Compound & Space group & experimental value & Theory & Bulk modulus [GPa] \\
\hline
RaTi₃Bi₅ & P6/mmm, #191 & - & r²SCAN+rVV10 & 47 \\
Hf₂TiAu₂C₂ & R-3m, #166 & - & r2SCAN & 171 \\
Mn2C & Pbcn & - & r2SCAN & 157 \\
CaCdHf₂O₆ & P2₁/m, #11 & - & r2SCAN & 179 \\
Sc₂Ti₃B₂C₄ & P6₃/mmc, #194 & - & r2SCAN & 218 \\
InGaS₃ & Cmc2₁, #36 & - & r²SCAN+rVV10 & 40 \\
CaMnF₄ & P4/mmm, #123 & - & r²SCAN+U & 101 \\
GeSi₃₅C₃₆ & P3m1, #156 & - & r2SCAN & 225 \\
Pt₃B & Cm, #8 & - & r2SCAN & 242 \\
Ag₂CdGeS₄ & I-4, #82 & - & r²SCAN+rVV10 & 61 \\
BaSrCdTe₃ & Pnma, #62 & - & r²SCAN+rVV10 & 34 \\
ordered Hg₀.₂₅Zn₀.₇₅Te & P3m1, #156 & - & r²SCAN+rVV10 & 49 \\
Cr₃Fe & P4/mmm, #123 & - & r2SCAN & 121 \\
half-Heusler TiRhSn & - & - & r2SCAN & 141 \\
AgRhS₂ & R3m, #160 & - & r²SCAN+rVV10 & 105 \\
LiBeGaAs₂ & P-4m2, #115 & - & r2SCAN & 70 \\
Sr₇Ge₂S₆ & Fmm2, #42 & - & r2SCAN & 39 \\
MgIn2(P2S6)2 & P2 & - & r²SCAN+rVV10 & 28 \\
Co₅Ga₄Ge & C2/m, #12 & - & r2SCAN & 186 \\
Ni₃In₄ & C2/m, #12 & - & r2SCAN & 89 \\
Mg8Zn8Sn8Ge8AsN31 & P1 & - & r2SCAN & 150 \\
chalcopyrite zinc germanium arsenide & - & - & r2SCAN & 70 \\
Ta₂CN₂H₂ & R-3m, #166 & - & r²SCAN+D4 & 102 \\
MgS (magnesium sulfide) & Pnma, #62 & MgS (Fm-3m): bulk modulus = 78.9 GPa & r2SCAN & 48 \\
Ta₂NiS₆ & P-31m, #162 & - & r²SCAN+rVV10 & 43 \\
ScNb3O6 & R-3 & - & r2SCAN & 149 \\
K₂Mo₃Te₄ & Pm-3m, #221 & - & r2SCAN & 18 \\
Cs₆Br₇ & P2/m, #10 & - & r²SCAN+rVV10 & 16 \\
Li₂As₇Te₁₂ & Cm, #8 & - & r2SCAN & 20 \\
CuNi₂CoTe₈ & P-3m1, #164 & - & r²SCAN+rVV10 & 59 \\
Fe₅Co₆Ga & Immm, #71 & - & r2SCAN & 203 \\
Dy₂Sn₂O₇ (dysprosium stannate) & Fd-3m, #227 & - & r2SCAN & 190 \\